| crystal | symmetry | functional | shear modulus [GPa] | Young's modulus [GPa] |
|---|---|---|---|---|
| Rb3BiO4 | R3c | DFT-r2SCAN | 10 | 26 |
| Sr3AlN3 | P6_3/m | DFT-r2SCAN | 38 | 94 |